Computed values

compound	symmetry	method	result
intermetallic LaNiRh4Sn2	R-3m	r²SCAN	electrons per atom (filled shells, Rh 4d) 8.5; band centre from the Fermi level (filled shells, Rh 4d) -2.45 eV; electrons per atom (filled shells, Sn 5s) 1.3; band centre from the Fermi level (filled shells, Sn 5s) -8.38 eV; electrons per atom (filled shells, Sn 5p) 2.6; band centre from the Fermi level (filled shells, Sn 5p) -3.78 eV
Ba3Bi2(PO4)4	C2/c	r²SCAN	elastic constant (C44) 49.9 GPa; elastic constant (C55) 27.5 GPa; elastic constant (C66) 24.3 GPa; elastic constant (C15) -12.9 GPa; elastic constant (C25) -4.1 GPa; elastic constant (C35) -8.1 GPa
intermetallic CaAu2Ga2	P4/nmm	r²SCAN	shear modulus 23.3 GPa; Young's modulus 64.1 GPa; Poisson ratio 0.37; density 9.40 g/cm³; hydrostatic bulk modulus 83.9 GPa; universal anisotropy index 0.27
Zr3Rh2IrAl3	P-62m	r²SCAN	resistivity times mean free path along worst axis 22.8 ×10⁻¹⁶ Ω m²
manganese(II) tetrafluoroborate (Mn(BF4)2)	Pnma	r²SCAN+U	gap slope with pressure -42.5 meV/GPa; calculated gap slope with log volume 1.70 eV; calculated least direct gap slope with log volume 1.71 eV; log moment slope with log volume 0.00; hydrostatic bulk modulus 40.1 GPa
Cu2FeGeS4	I-42m	r²SCAN	bulk modulus 82 GPa
sodium palladium oxide (Na2Pd3O7)	P-1	r²SCAN	electron mass (at 21° from [10−1]) 2.1 m_e; electron mass (at 15° from the normal to the ab plane) 2.8 m_e; electron mass (at 6° from b) 4.4 m_e
Fe2NiGaN	P4/mmm	r²SCAN	colour CIELAB (L*) 76; colour CIELAB (a*) 0.00; colour CIELAB (b*) 4; colour CIELAB (C*) 4